First-principles data

| Formula | Symmetry | System | Theory | Remark | Result |
|---|---|---|---|---|---|
| cubic indium phosphide | #216 | P_In-C_P, in its lowest form at each charge | DD-r²SCAN | - | relaxation volume (charge state -1, electron reservoir at the VBM) -26.5 Å³; relaxation volume (charge state -1, electron reservoir at the CBM) -40.6 Å³; ∂E^f/∂ε_biax, (001) plane, tensile ε > 0, q = -1, E_F = VBM 107 meV/%; minimum ∂E_form/∂ε over orientations, uniaxial tension along [110] with lateral relaxation, charge state -1, Fermi level at E_v 51 meV/%; max ∂E_form/∂ε for [110] uniaxial stress, tension positive, maximum taken over orientations, charge state q = -1, ε_F = VBM 55 meV/% |
| platinum | #225 | substrate-free layer, 0.68 nm thick, parallel to the (111) plane, 3 atomic layers, with 7.5 N atoms/nm² adsorbed in an ordered layer on the top face, 300 K, current along [10-1] | r²SCAN on rescaled PBEsol geometries | not checked against measurements | Sharvin conductance per unit width with E_F shifted by -0.2 eV 10.3 G₀/nm; Sharvin conductance per unit width with E_F shifted by -0.1 eV 9.64 G₀/nm; Sharvin conductance per unit width with E_F shifted by +0.1 eV 7.69 G₀/nm; Sharvin conductance per unit width with E_F shifted by +0.2 eV 7.49 G₀/nm |
| As2Se3 (amorphous) | - | reaction As-Se + HF → As-F + H-Se of one molecule with one As-Se bond, at one 2.4 Å bond picked as typical, with the attacked As bonded to 3 Se, and the leaving Se to 2 As at an angle of 106° to the bond, in the product | r²SCAN+rVV10 | a learned potential made the glass | interatomic distance from the attacked As center to the leaving-group Se 3.95 Å; As(attacked)–F(molecule) distance 1.78 Å; distance between the F of the molecule and the transferred H 4.40 Å; Se(leaving)–H(transferred) distance 1.48 Å |
| reactant complex of the gas-phase abstraction Rh(EtCp)(cod) + CH3 → Rh(cyclo[C(CH2CH2)CHCHCHCH])(cod) + CH4 | - | doublet; cod: 1,5-cyclooctadiene | ωB97X-D3(BJ) | - | length of the C–H bond that is cleaved in the reaction 1.10 Å; C-H MBO (bond broken on reaction) 0.96; d(C–H) for the bond formed by the reaction 4.70 Å; C–H Mayer BO (bond made in the reaction) 0.00 |
| N2 on Al-terminated ZrAl3(110) with the ZrAl₃-type (D0₂₃) structure | - | - | rev-vdW-DF2 | - | ΔE_ZPE upon adsorption 0.04 eV; sum of net atomic Bader charges over the adsorbate -2.75 e; ΔΦ upon adsorption (1 adsorbate per 1.47 nm²) 0.11 eV; largest harmonic frequency of the adsorbed species 754 cm⁻¹ |
| surface reaction H2(a) → 2 H(a) on rhodium (211) precovered with 2.2 MeCp per square nanometre | - | 1.78 nm² cell | optB88-vdW//rev-vdW-DF2 | not checked against measurements; an adsorbed state may be short-lived; it may split as it lands | ΔE_rxn (species adsorbed separately) -0.54 eV |
| the reaction SiH3CH3* → SiH2CH3* + H* on Si-terminated NbSi2(10-12) precovered with 16.9 Nb per nm² | - | 1.53 nm² cell | rev-vdW-DF2 | this method missed its lab check on clean surfaces' barriers; the surface itself rearranges; the layer rearranges into a lower form than its reference; an adsorbed state may be short-lived; the layer is metastable; no saddle, as the path falls straight to the products | energy of the highest point on the proposed reaction path with respect to the isolated adsorbed products 1.05 eV |
| bare Mo(110) | - | C atom (bonded to 3 H and C; one of 2 alike) of intact adsorbed SiH3(NEt2), coverage 0.89 per nm² | PBEsol ΔSCF on r²SCAN+rVV10 geometries | its lab check passed, but had no case like this; at best metastable, as a reacted form is lower; the hole is probably overscreened in this small cell; a charge-transfer final state, so the main line may lie higher | C 1s core-level binding energy relative to E_F (calibrated against one experimental peak) 285.23 eV |